DFT results

PBEsol+SOC gives copper(II) metavanadate (CuV2O6) (space group #2) (+2% uniaxial strain along [001]) a net magnetic moment of 0.11 μB per atom.

HSE predicts that FeCoPd4Ni10 (space group #12) (+1% uniaxial strain along [010]) has a net magnetic moment of 0.91 μB per atom.

HSE predicts that Ta2WVTe8 (space group #156) (remark: doubtful: the k-mesh, or the interpolation on it, may be too coarse) has a net magnetic moment of 0.17 μB per atom.

GGA-PBEsol predicts that FeRhPt4 (space group Amm2) (on the lattice of FeRhNi4) has a net magnetic moment of 0.58 μB per atom.

MS0 gives UCoSb2 (space group #129) (remark: not the ground state) a net magnetic moment of 0.63 μB per atom.

r²SCAN predicts that Mn7Pd9 (space group #139) (at 3 GPa) (remark: not the ground state) has a net magnetic moment of 2.02 μB per atom.

LDA (VWN) predicts that rock-salt terbium monotelluride (+2% biaxial strain in the (110) plane, other dimensions held) has a net magnetic moment of 2.77 μB per atom.

r2SCAN+rVV10 gives CeCoSi (space group #129) (+0.75% uniaxial strain along [001]) a net magnetic moment of 0.42 μB per atom.

BEEF-vdW gives RhCo3Ag2 (space group #38) a net magnetic moment of 1.00 μB per atom.

GGA-PBEsol gives FePt2Ga (space group #139) (-1% uniaxial strain along [001]) a net magnetic moment of 0.82 μB per atom.

LDA gives C14H22CuN4 (space group P-1) (at 1 GPa) a net magnetic moment of 0.02 μB per atom.

BEEF-vdW predicts that MgMn2Hg2Te5 (space group #8) (spins alternating (010) planes) has a net magnetic moment of 0.00 μB per atom.

r2SCAN+rVV10 gives Na2IrF6 (space group P-31m) (+0.5% biaxial strain in the (0001) plane) a net magnetic moment of 0.11 μB per atom.

GGA-PBEsol gives Gd2Rh3Al (space group #166) (at 2.5 GPa) a net magnetic moment of 2.34 μB per atom.

r²SCAN gives Fe7Pt3PdNi3 (space group #99) (on the lattice of Fe7Co3PdNi3) (remark: doubtful: it relaxed to a cell whose proportions differ from the given one's by over 8%) a net magnetic moment of 1.80 μB per atom.

PBEsol+SOC predicts that α-MnMoO4-type chromium(III) vanadate has a net magnetic moment of 0.50 μB per atom.